First-principles data

With DFT (PBEsol), we obtain for a (11-20)-oriented CsClF6 surface [R-3] (15.8 Å thick layer) an IP of 8.0 eV.